Simulation summary

r2SCAN+rVV10//rev-vdW-DF2 gives the reaction Ni(iPr-amd)2* → Ni(iPr-amd)* + iPr-amd* on Al/Ni-terminated NiAl(110) precovered with 8.5 H per nm² (1.64 nm² cell, iPr-amd: N,N'-diisopropylacetamidinate) (remark: the same calculation in rev-vdW-DF2 missed its lab check on clean surfaces' barriers; the barrier may be far too high, as the path may not begin at the reactant's lowest pose; the surface itself rearranges; any barrier to entering the layer is left out; DFT didn't follow the whole path) an apparent activation barrier, referenced to the gas-phase reactant of -1.12 eV.
RPBE//rev-vdW-DF2 gives the reaction Rh(EtCp)(cod)* → Rh(EtCp)* + cod* on Rh(211) (cod: 1,5-cyclooctadiene) (remark: the barrier may be far too high, as the path may not begin at the reactant's lowest pose; DFT didn't follow the whole path) an apparent activation barrier, referenced to the gas-phase reactant of 0.70 eV.
optB88-vdW//rev-vdW-DF2 gives SiH3CH3* → SiH2CH3* + H*, Co/Si-terminated CoSi(100), 2.6 acac nm⁻² precoverage (1.56 nm² cell, acac: acetylacetonate) (remark: the same calculation in rev-vdW-DF2 missed its lab check on clean surfaces' barriers; any barrier to entering the layer is left out; the top lies below the separated reactants or products) an apparent activation barrier, referenced to the gas-phase reactant of -0.33 eV.
optB88-vdW//rev-vdW-DF2 gives the reaction chd* → cyclo[CH2CHCHCHCHCH]* + H* on Mo(110) precovered with 2.7 CH2CHCH2 per nm² (1.12 nm² cell, chd: 1,3-cyclohexadiene) (remark: the same calculation in rev-vdW-DF2 missed its lab check on clean surfaces' barriers; the layer rearranges into a higher form than its reference, and a lower one may exist; any barrier to entering the layer is left out) an apparent activation barrier, referenced to the gas-phase reactant of -1.52 eV.